Computed values

Within r²SCAN, a Ga atom (bonded to 4 O; 3.96 Å from the defect) at interstitial H (charge -1; as H on metal; nearest metals In at 1.7 Å, Ga at 3.1 Å, Ga at 3.5 Å, Zn at 3.7 Å and Ga at 3.7 Å) in InGaZnO₄ in a low-density amorphous state at 5.24 g/cm³ (remark: such values missed their lab check; a learned potential made the glass; usually not the lowest form at this charge; the sign means little, as η is near 1) is found to have a quadrupole coupling C_Q of ⁷¹Ga of -14.4 MHz and a field-gradient asymmetry η of 0.90.
Within r2SCAN ΔSCF on r2SCAN+rVV10 geometries, a B atom (bonded to 3 F, and to O of the surface) of intact adsorbed BF3 on dehydrated amorphous SiO₂ with strained, exposed Si sites and 1.4 free OH/nm² (coverage 0.69 per nm²) (remark: not checked against measurements; one small patch, and a learned potential made the glass; the surface is metastable, as it has a lower form; at best metastable, as a reacted form is lower) is found to have a core-level B 1s binding-energy shift (relative to B bonded to 3 F in gaseous BF3) of -3.28 eV, an initial-state part of the B 1s shift (relative to B bonded to 3 F in gaseous BF3) of -1.34 eV and a final-state (screening) part of the B 1s shift (relative to B bonded to 3 F in gaseous BF3) of -1.94 eV.